formula  space group  method  magnetic moment at the Ta site [μ_B]  magnetic moment at the Nb site [μ_B]  magnetic moment at the Co site [μ_B]
Co4NbTa  F-43m, #216  r2SCAN  0.16  0.36  1.56